Si: the Si(001) surface with 1 B, 1 Cl and 2 H added, structure be9c77 was studied in PBEsol, where its energy from the start equals -0.23 eV.